Compound & Space group & System & Theory & Specific surface energy [J m-2] \\
\hline
MnTe$_{2}$ (manganese ditelluride) & No. 227 & (001) facet, 8.2 Å film & PET-OMat-S (machine-learned potential) & 0.27 \\